First-principles data

Calculations on Hf2GeN4 (Fd-3m) with r2SCAN meta-GGA yield a density of 9.48 g/cm³, an energy relative to the most stable decomposition products of 123 meV per atom, an E_coh of 6.29 eV per atom and a DOS at EF of 0.08 per eV per atom.